Simulation summary

[PBEsol on r²SCAN+rVV10 geometries] M-phase (P21/c) ZrO2 (-111) film with 6 layers of metal ions and vacuum on both sides, gadolinium doping in the second cation plane, 2 Gd in place of Zr plus 1 O vacancy per 44 Å², bare surfaces (remark: not checked against measurements): solution energy (taking up bixbyite Gd2O3 and giving off monoclinic ZrO2) = 0.306 eV per Gd, change on doping in the vacuum-level step (face near the dopants minus far face) = -0.09 eV